Calculated properties

Q: What does ωB97X-D3(BJ) give for gaseous WF5(NCO)⁺ (doublet, cation of: pentafluoro(isocyanato)tungsten)?
A: The largest F-W-N angle is 180 degrees.